{"formula": "trigonal lead magnesium zinc telluride PbMgZn2Te4", "sg": "P3m1", "xc": "DFT-PBEsol", "spectral reflectance at 589 nm [%]": 30.66, "refractive index n (λ = 589 nm)": 3.450, "imaginary refractive index (589 nm)": 0.313, "refractive index n (λ = 193 nm)": 1.246, "imaginary refractive index (193 nm)": 2.147}
{"formula": "YAuO3", "sg": "R-3c", "xc": "DFT-PBEsol", "spectral reflectance at 589 nm [%]": 6.998, "refractive index n (λ = 589 nm)": 1.547, "imaginary refractive index (589 nm)": 0.408, "refractive index n (λ = 193 nm)": 1.983, "imaginary refractive index (193 nm)": 1.235}